Computed values

Mg2Pd3Al [Cmmm]; r2SCAN; incompressibility 118 GPa